r2SCAN+rVV10 gives Li3Ag3Sn (space group R3m, rhombohedral) a total magnetic moment per atom of 0.00 μ_B/atom.